Computed values

an O vacancy with added NH near the a-SiO₂/a-InGaZnO₄ interface (0.7 Å deep in a-InGaZnO₄, measured from interface 2) was studied in HSE06 (remark: one site in one model; a metastable level; the glass itself may hold the carrier; the passivant doesn't stay bonded at the defect; this method missed its lab check), where its Fermi level above the amorphous InGaZnO₄ VBM at which charge states +2 and +1 have equal formation energy equals 1.84 eV.